Simulation summary

[HSE06 on r2SCAN geometries] amorphous InGaZnO4 with a low mass density of 5.53 g cm⁻³, O atom (bonded to 2 In, 1 Ga and 1 Zn at 1.90 to 2.25 Å), no defects, quench #7 (remark: such values missed their lab check; a learned potential made the glass): quadrupole coupling C_Q of ¹⁷O = -2.92 MHz